| Formula | Space group | Case | Theory | Lowest optical phonon at the zone centre (negative if imaginary) [cm⁻¹] |
|---|---|---|---|---|
| ordered Mg0.4Zn0.6S0.8Te0.2 | R3m | -1.5% biaxial strain parallel to (0001) | SevenNet-0 (machine-learned potential) | 27.89 |